Simulation summary

Calculations on Ni3Al5 in C2/m (+1.5% biaxial strain in the (001) plane) with DFT (PBEsol) yield a computed band-gap energy of 0.00 eV.
Calculations on SbSe2 in C2/m (biaxially strained by +2% in the (001) plane) with MS1 yield a computed smallest direct gap of 0.927 eV.
Calculations on Nb5Mn4Ni in P4/mmm with PET-OMat-S (machine-learned potential) yield a lowest optical phonon frequency at Γ (imaginary shown as negative) of 50.98 cm^-1.
With PET-OMat-S (machine-learned potential), we obtain for Cr3Ni in Pm-3n (+0.5% biaxial strain in the (001) plane) an average volume per atom of 11.4 Å^3/atom.